First-principles data

| Crystal | Symmetry | Method | Remark | Result |
|---|---|---|---|---|
| Nb3Mn | P4/nmm | DFT-r2SCAN | not the ground state | mass per unit volume 8.056 g cm⁻³; mean distance to the closest neighbouring atom 2.800 angstrom; length of lattice vector a 3.292 angstrom; c 12.69 angstrom; mean distance between the manganese site and the 14 closest atoms 2.947 angstrom |
| Hf5S2Se4Te4 | P3m1, No. 156 | r²SCAN+D3(BJ) | - | mass per unit volume 7.424 g cm⁻³; mean distance to the closest neighbouring atom 2.700 angstrom; length of lattice vector a 3.793 angstrom; c 32.00 angstrom; mean distance between the hafnium site and the 6 closest atoms 2.723 angstrom |